Computed values

Nb4AlC3 MAX phase; r2SCAN; mean net atomic charge of Nb from Bader analysis 1.44 e; mean net atomic charge of Al from Bader analysis -0.27 e; mean net atomic charge of C from Bader analysis -1.83 e
tetragonal Ca5Au2Sn (I4/mcm, No. 140); r2SCAN; mean net atomic charge of Ca from Bader analysis 1.32 e; mean net atomic charge of Au from Bader analysis -1.94 e; mean net atomic charge of Sn from Bader analysis -2.72 e
orthorhombic LiAlB14 (Imma, No. 74); r2SCAN; mean net atomic charge of Li from Bader analysis 0.91 e; mean net atomic charge of Al from Bader analysis 2.45 e; mean net atomic charge of B from Bader analysis -0.24 e
KRhH2F8 (P-1); r2SCAN+rVV10; mean net atomic charge of K from Bader analysis 0.92 e; mean net atomic charge of Rh from Bader analysis 2.29 e; mean net atomic charge of H from Bader analysis 0.75 e; mean net atomic charge of F from Bader analysis -0.59 e
trigonal Hg3SiSe2F6 (P-3m1, No. 164); r2SCAN+rVV10; mean net atomic charge of Hg from Bader analysis 0.64 e; mean net atomic charge of Si from Bader analysis 3.41 e; mean net atomic charge of Se from Bader analysis -0.06 e; mean net atomic charge of F from Bader analysis -0.87 e
monoclinic Hf4GeP7 (Pm, No. 6); r2SCAN; mean net atomic charge of Hf from Bader analysis 1.82 e; mean net atomic charge of Ge from Bader analysis -0.21 e; mean net atomic charge of P from Bader analysis -1.01 e
orthorhombic Ba2Pd (Pnma, No. 62); r2SCAN; mean net atomic charge of Ba from Bader analysis 0.94 e; mean net atomic charge of Pd from Bader analysis -1.88 e
rhombohedral KLiSr2I6 (R3, No. 146); r2SCAN+rVV10; mean net atomic charge of K from Bader analysis 0.82 e; mean net atomic charge of Li from Bader analysis 0.92 e; mean net atomic charge of Sr from Bader analysis 1.56 e; mean net atomic charge of I from Bader analysis -0.81 e
tetragonal Ba2AuZn4Ge3 (P-4m2, No. 115); r2SCAN; mean net atomic charge of Ba from Bader analysis 1.25 e; mean net atomic charge of Au from Bader analysis -0.79 e; mean net atomic charge of Zn from Bader analysis 0.15 e; mean net atomic charge of Ge from Bader analysis -0.77 e
SrCa4O5 (C2/m); r2SCAN; mean net atomic charge of Sr from Bader analysis 1.51 e; mean net atomic charge of Ca from Bader analysis 1.53 e; mean net atomic charge of O from Bader analysis -1.52 e
tetragonal Ba2Pd4AuSb3 (P-4m2, No. 115); r2SCAN; mean net atomic charge of Ba from Bader analysis 1.32 e; mean net atomic charge of Pd from Bader analysis -0.51 e; mean net atomic charge of Au from Bader analysis -0.46 e; mean net atomic charge of Sb from Bader analysis -0.05 e
tetragonal Zr4CoCu (P4/mcc, No. 124); r2SCAN; mean net atomic charge of Zr from Bader analysis 0.77 e; mean net atomic charge of Co from Bader analysis -1.75 e; mean net atomic charge of Cu from Bader analysis -1.32 e
hexagonal Y2Fe3Ir (P6_3/mmc, No. 194); r2SCAN; mean net atomic charge of Y from Bader analysis 1.51 e; mean net atomic charge of Fe from Bader analysis -0.35 e; mean net atomic charge of Ir from Bader analysis -1.98 e
hexagonal CrFeAs (P-62m, No. 189); r2SCAN; mean net atomic charge of Cr from Bader analysis 0.88 e; mean net atomic charge of Fe from Bader analysis 0.28 e; mean net atomic charge of As from Bader analysis -1.16 e
cubic Ba2NdNbO6 (Fm-3m, No. 225); r2SCAN; mean net atomic charge of Ba from Bader analysis 1.60 e; mean net atomic charge of Nd from Bader analysis 2.16 e; mean net atomic charge of Nb from Bader analysis 2.88 e; mean net atomic charge of O from Bader analysis -1.37 e
CsTeSe3 (P21/c); r2SCAN+rVV10; mean net atomic charge of Cs from Bader analysis 0.80 e; mean net atomic charge of Te from Bader analysis 0.36 e; mean net atomic charge of Se from Bader analysis -0.39 e
C12H12N4S2 (P21/c); r2SCAN+rVV10; mean net atomic charge of C from Bader analysis 0.33 e; mean net atomic charge of H from Bader analysis 0.08 e; mean net atomic charge of N from Bader analysis -1.28 e; mean net atomic charge of S from Bader analysis 0.11 e
orthorhombic Zr2Rh3Ir3 (Pmmm, No. 47); r2SCAN; mean net atomic charge of Zr from Bader analysis 1.81 e; mean net atomic charge of Rh from Bader analysis -0.45 e; mean net atomic charge of Ir from Bader analysis -0.76 e
Mg2RhAl (P4mm); r2SCAN; mean net atomic charge of Mg from Bader analysis 1.20 e; mean net atomic charge of Rh from Bader analysis -2.84 e; mean net atomic charge of Al from Bader analysis 0.44 e
triclinic AgCr(PO4)2 (P-1, No. 2); r2SCAN+U; mean net atomic charge of Ag from Bader analysis 1.10 e; mean net atomic charge of Cr from Bader analysis 2.18 e; mean net atomic charge of P from Bader analysis 3.88 e; mean net atomic charge of O from Bader analysis -1.38 e
ErH3 (P-3c1); r2SCAN; mean net atomic charge of Er from Bader analysis 1.90 e; mean net atomic charge of H from Bader analysis -0.63 e
ScHfNi10 (Pmmm); r2SCAN; mean net atomic charge of Sc from Bader analysis 1.67 e; mean net atomic charge of Hf from Bader analysis 1.81 e; mean net atomic charge of Ni from Bader analysis -0.35 e
monoclinic Ti6BN3 (P2_1/m, No. 11); r2SCAN; mean net atomic charge of Ti from Bader analysis 1.27 e; mean net atomic charge of B from Bader analysis -1.97 e; mean net atomic charge of N from Bader analysis -1.88 e
orthorhombic CaHfNi2Al4 (Amm2, No. 38); r2SCAN; mean net atomic charge of Ca from Bader analysis 1.28 e; mean net atomic charge of Hf from Bader analysis 1.36 e; mean net atomic charge of Ni from Bader analysis -3.11 e; mean net atomic charge of Al from Bader analysis 0.89 e
K3U3GeS8 (R-3m); r2SCAN+rVV10; mean net atomic charge of K from Bader analysis 0.82 e; mean net atomic charge of U from Bader analysis 2.04 e; mean net atomic charge of Ge from Bader analysis 0.91 e; mean net atomic charge of S from Bader analysis -1.18 e
tetragonal ZrFeRh4Zn2 (P4/mmm, No. 123); r2SCAN; mean net atomic charge of Zr from Bader analysis 1.71 e; mean net atomic charge of Fe from Bader analysis 0.72 e; mean net atomic charge of Rh from Bader analysis -0.76 e; mean net atomic charge of Zn from Bader analysis 0.31 e
hexagonal Cr3TeO8 (P6_3mc, No. 186); r2SCAN+U; mean net atomic charge of Cr from Bader analysis 1.94 e; mean net atomic charge of Te from Bader analysis 3.39 e; mean net atomic charge of O from Bader analysis -1.15 e
trigonal Mg6Ir2Pd (P-3m1, No. 164); r2SCAN; mean net atomic charge of Mg from Bader analysis 1.53 e; mean net atomic charge of Ir from Bader analysis -3.78 e; mean net atomic charge of Pd from Bader analysis -1.62 e
tetragonal SrRhIrSn2 (P4/nmm, No. 129); r2SCAN; mean net atomic charge of Sr from Bader analysis 1.42 e; mean net atomic charge of Rh from Bader analysis -1.12 e; mean net atomic charge of Ir from Bader analysis -1.01 e; mean net atomic charge of Sn from Bader analysis 0.36 e
Y6Si2Te3Se (C2/m); r2SCAN+rVV10; mean net atomic charge of Y from Bader analysis 1.71 e; mean net atomic charge of Si from Bader analysis -2.20 e; mean net atomic charge of Te from Bader analysis -1.43 e; mean net atomic charge of Se from Bader analysis -1.57 e
monoclinic LiRu3O8 (P2_1/c, No. 14); r2SCAN; mean net atomic charge of Li from Bader analysis 0.91 e; mean net atomic charge of Ru from Bader analysis 2.15 e; mean net atomic charge of O from Bader analysis -0.92 e
monoclinic Rb3YAc2S6 (C2/m, No. 12); r2SCAN+rVV10; mean net atomic charge of Rb from Bader analysis 0.80 e; mean net atomic charge of Y from Bader analysis 2.05 e; mean net atomic charge of Ac from Bader analysis 2.06 e; mean net atomic charge of S from Bader analysis -1.43 e